DFT results

compound & system & theory & remark & result \\
\hline
unsupported 8-cation-layer (010) slab cleaved from ferroelectric o-ZrO$_2$ (Pca21) & polar axis ∥ c, uncapped, with in-plane lattice relaxation, areas quoted as cut & r²SCAN on r²SCAN+rVV10 geometries & not checked against measurements & specific surface energy (mean of both faces) 1.85 J/m2; total energy relative to the bulk m-phase (P21/c) 436.2 meV per cation; relative energy of the parent bulk polymorph, referenced to bulk monoclinic P21/c 50.0 meV per cation; vacuum-level difference ΔE$_{vac}$ between the two sides (absolute value) 0.00 eV \\
vacuum-separated HfO$_2$ (211) slab containing 5 cation planes and constructed from the antipolar orthorhombic structure (space group Pbca) & pristine surface, indexed using lattice parameters 10.0, 5.2 and 5.0 Å & LDA on r²SCAN+rVV10 geometries & not checked against measurements & specific surface energy (mean of both faces) 1.55 J/m2; total energy relative to the bulk m-phase (P21/c) 461.1 meV per cation; relative energy of the parent bulk polymorph, referenced to bulk monoclinic P21/c 28.9 meV per cation; vacuum-level difference ΔE$_{vac}$ between the two sides (absolute value) 0.00 eV \\
unsupported 12-cation-layer (101) slab cleaved from ferroelectric o-Hf$_{0.5}$Zr$_{0.5}$O$_2$ (Pca21) & [001] polar axis, Hf and Zr on alternating atomic planes, adsorption of 3 H$_2$O per face plus transfer of 1 H⁺ from the positive to the negative face in each 37 Å² cell & PBEsol on r²SCAN+rVV10 geometries & not checked against measurements & specific surface energy (mean of both faces, relative to the crystal and free H2O at 0 K) -0.19 J/m2; energy with respect to the bulk monoclinic (P21/c) phase and isolated H$_2$O at 0 K 19.0 meV per cation; relative energy of the parent bulk polymorph, referenced to bulk monoclinic P21/c 55.2 meV per cation; ΔE$_{ads}$ per cell for H$_2$O on the clean film (negative for exothermic adsorption) -9.808 eV \\